Computed values

According to scalar-relativistic Hartree-Fock, an isolated system of one neutral neon atom and one neutral germanium atom (lowest electronic state found, classical scattering by the repulsive part of the potential, by centre-of-mass energy) (remark: not checked against measurements) has a momentum-transfer cross section (at 100 eV) of 2.72 Å², a momentum-transfer cross section (at 300 eV) of 1.63 Å², a momentum-transfer cross section (at 1000 eV) of 0.769 Å² and a momentum-transfer cross section (at 3000 eV) of 0.348 Å².
At the RPBE ΔSCF on r2SCAN+rVV10 geometries level, a surface Ti atom (bonded to 3 O, and to O of the adsorbate; 0.6 Å above the adsorbate-free surface's top heavy atom) beside reacted O3 (split into O (on Ti) and O2 (on Ti)) on TiN(111), with a full layer of O in the places of the next N, and H on one O in three (coverage 1.08 per nm²) (remark: its lab check passed, but had no case like this; an idealized termination; its calibration, in a metal, may not carry over; other products may be lower) shows a core-level Ti 2p3/2 binding energy (from the Fermi level, calibrated to one measured line) of 456.02 eV.
According to rev-vdW-DF2, Pt(CH3)2(ads) → Pt(CH3)(ads) + CH3(ads) on Pt(111) (remark: this method missed its lab check; no saddle, as the path falls straight to the products) has an energy of the proposed path's top above the adsorbed reactant of 0.41 eV.
At the r2SCAN+rVV10 level, a shorted capacitor of wurtzite Al0.67Sc0.33N (0001) between Pt(111) electrodes (8 cation planes thick, ordered alloy with zigzag chains of the rarer cation, fcc Pt strained to fit the film, single domain, with 1 N added for each outermost cation at its top interface, polarized away from the top interface, planes counted from the interface that the polarization points away from) (remark: not checked against measurements; an interface reacted) shows a mean cation Bader charge in cation plane 7 of 2.23 e and a mean cation Bader charge in cation plane 8 of 2.19 e.
According to transition-state theory on rev-vdW-DF2//r2SCAN+rVV10, pentakis(dimethylamido)tantalum adsorbed on a full inhibitor layer of acetic acid (bound by AcOH → C2H3O2* + ½ H2; 6.7 per nm²) on clean Cu(111) (1.48 nm² cell, gas at 10 Pa) (remark: not checked against measurements; with estimated vibrations) has a log10 of the equilibrium fractional coverage by the intact molecule, ignoring reactions (250 °C) of -11.9.
At the r2SCAN on r2SCAN+rVV10 geometries level, a surface O atom (bonded to 4 Ga; 1.7 Å below the surface's top heavy atom; one of 4 alike) of clean (010) surface of β-Ga2O3 (remark: the surface is metastable, as it has a lower form) shows a Bader charge of O (ground state) of -1.30 e and a Bader charge of O (with the core hole, counting its charge) of -0.81 e.
At the PBEsol ΔSCF on r2SCAN+rVV10 geometries level, a surface F atom (bonded to 2 Zr; 0.9 Å below the surface's top heavy atom; one of 9 alike) of fluorinated monoclinic ZrO2(-111), with 18.0 F per nm² (remark: its lab check passed, but had no case like this; the surface is metastable, as it has a lower form) shows a core-level F 1s binding energy (from the vacuum level, calibrated to one measured line) of 691.76 eV.
According to r2SCAN+rVV10//rev-vdW-DF2, SiClF3 adsorbed on the (110) facet of Mo5Si3 with Si as the terminating layer (remark: the same calculation in rev-vdW-DF2 missed its lab check) has an adsorption energy (negative if bound) of -0.31 eV and a formation energy (against HF(g), SiH4(g), HCl(g) and H2(g)) of -5.28 eV.
According to r2SCAN with spin–orbit coupling + Boltzmann transport with a constant relaxation time, Tl2Mg5 in Ibam, #72 (r2SCAN structure, axes c < a < b) (remark: the same calculation in r2SCAN missed its lab check on Hall coefficients for a constant mean free path) has an ordinary weak-field Hall coefficient at 295 K (negative if electron-like) (field along a) of -2.71 ×10⁻¹⁰ m³/C, an ordinary weak-field Hall coefficient at 295 K (negative if electron-like) (field along b) of -3.89 ×10⁻¹⁰ m³/C, an ordinary weak-field Hall coefficient at 295 K (negative if electron-like) (field along c) of 0.806 ×10⁻¹⁰ m³/C and an ordinary weak-field Hall coefficient at 295 K (negative if electron-like) (averaged over directions) of -1.93 ×10⁻¹⁰ m³/C.
At the rev-vdW-DF2//r2SCAN+rVV10 level, the reaction GeH2* → Ge* + H2(g) (elimination from an adsorbed fragment; the group's H leaves with one of its own H atoms) bridging neighbouring atoms of two dimers in one row (Ge and Ge) on otherwise H-covered Si(001)-2×1, with its top layer of Ge (2.36 nm² cell) (remark: not checked against measurements; a lower path may exist) shows an activation barrier of 1.46 eV and a reverse barrier (from the adsorbed products) of 1.19 eV.
At the r2SCAN+rVV10 level, wurtzite AlN co-doped with Zn (16.7% of cation sites) and Zr (16.7% of cation sites) ((0001) film at -2% biaxial strain, one quasi-random Al32Zn8Zr8N48 cell) (remark: this method missed its lab check) shows an optical permittivity perpendicular to c of 5.24 and an optical permittivity along c of 5.44.
At the LAK on r2SCAN geometries level, an O atom (bonded to 1 In, 1 Ga and 2 Zn; 3.10 Å from the defect) at interstitial H (charge +1; as a hydroxyl; nearest metals Zn at 2.3 Å, Zn at 2.3 Å, Zn at 2.6 Å, Zn at 2.6 Å and In at 2.8 Å) in glassy InGaZnO4 (remark: such values missed their lab check; a learned potential made the glass) shows a quadrupole coupling C_Q of ¹⁷O of 3.78 MHz.